Simulation summary

We ran r2SCAN meta-GGA on ScHf5Co6 (Cmmm) and found that its E_form is -0.4 eV per atom.

When Li6CuO4 (P42/nmc) is calculated with r2SCAN meta-GGA, the E_form is -1.7 eV per atom.

We ran r2SCAN meta-GGA on La2Cu4InGe3 (P-4m2) and found that its E_form is -0.5 eV per atom.

We ran r²SCAN+U on orthorhombic perovskite NaVF3 and found that its E_form is -3.0 eV per atom.

We ran r2SCAN meta-GGA on Mg2Ga4Al (I4/mmm) and found that its E_form is -0.1 eV per atom.

When Zn3PI2Br (Pm) is calculated with r²SCAN+rVV10, the E_form is -0.6 eV per atom.

When Sc3MnAl3Ge2 (P-62m) is calculated with r2SCAN meta-GGA, the E_form is -0.7 eV per atom.

We ran r2SCAN meta-GGA on SrBiCuS3 (Cmcm) and found that its E_form is -1.1 eV per atom.

When RbKGeS3 (C2/m) is calculated with r²SCAN+rVV10, the E_form is -1.1 eV per atom.

When Sr6RhAu3 (P21/c) is calculated with r2SCAN meta-GGA, the E_form is -0.5 eV per atom.

We ran r²SCAN+rVV10 on Sn3Te2Cl2 (C2/m) and found that its E_form is -0.6 eV per atom.

We ran r2SCAN meta-GGA on Na2BaP2O7 (R32) and found that its E_form is -2.6 eV per atom.

When Pd8Cu3Au8 (P-1) is calculated with r2SCAN meta-GGA, the E_form is -0.1 eV per atom.

When CaSnS3 (R-3) is calculated with r2SCAN meta-GGA, the E_form is -1.2 eV per atom.

We ran r2SCAN meta-GGA on Sc3Cu2Zn (P4/mmm) and found that its E_form is -0.3 eV per atom.

When Sc6MnAl2 (P-62m) is calculated with r2SCAN meta-GGA, the E_form is -0.2 eV per atom.

We ran r2SCAN meta-GGA on TaNi5Zn2 (I4/mmm) and found that its E_form is -0.3 eV per atom.

We ran r2SCAN meta-GGA on Hf2PtSi2 (P4/mbm) and found that its E_form is -1.0 eV per atom.

When Pd6Cu2Ge (C2/m) is calculated with r2SCAN meta-GGA, the E_form is -0.2 eV per atom.

We ran r2SCAN meta-GGA on MgNiSn3 (Cmmm) and found that its E_form is 0.0 eV per atom.

When Sr2Ag4ZnSn3 (P-4m2) is calculated with r2SCAN meta-GGA, the E_form is -0.3 eV per atom.

When Co8Ge2B3 (Pmmn) is calculated with r2SCAN meta-GGA, the E_form is -0.1 eV per atom.

When C3H7ClOSn (P21/c) is calculated with r²SCAN+rVV10, the E_form is -0.5 eV per atom.

We ran r²SCAN+rVV10 on C20H36I2N4NiO2 (P-1) and found that its E_form is -0.2 eV per atom.

When AgInSbS4 (Imma) is calculated with r2SCAN meta-GGA, the E_form is -0.4 eV per atom.

We ran r2SCAN meta-GGA on Zr3Co3Si (C2/m) and found that its E_form is -0.4 eV per atom.

When PtAu4Zn5 (P4/mmm) is calculated with r2SCAN meta-GGA, the E_form is -0.3 eV per atom.

When Pd15Cu4Au (P4/mmm) is calculated with r2SCAN meta-GGA, the E_form is -0.1 eV per atom.

When Ni3Sn2 (R-3m) is calculated with r2SCAN meta-GGA, the E_form is -0.2 eV per atom. Measurements on Ni3Sn2 (NiAs type, P63/mmc) find a formation enthalpy of -157 kJ/mol (298 K).

We ran r2SCAN meta-GGA on NaGaSiS4 (Cmcm) and found that its E_form is -1.0 eV per atom.

We ran r2SCAN meta-GGA on Mo4GaAlC2 (P-6m2) and found that its E_form is -0.1 eV per atom.

When LaMgZn17 (R3m) is calculated with r2SCAN meta-GGA, the E_form is -0.2 eV per atom.